r2SCAN gives Ta2Mo3 (R-3m) a ratio of absorption cross-section to particle volume for a small sphere suspended in water at wavelengths of 400 to 700 nm of 9.9 μm²/μm³ and a ratio of absorption cross-section to particle volume for a small sphere suspended in water at wavelengths of 700 to 1350 nm of 3.8 μm²/μm³.

r2SCAN predicts that Zr5CSb3 (P6_3/mcm) has a density of states at the Fermi level with spin-orbit coupling of 0.67 per eV per atom.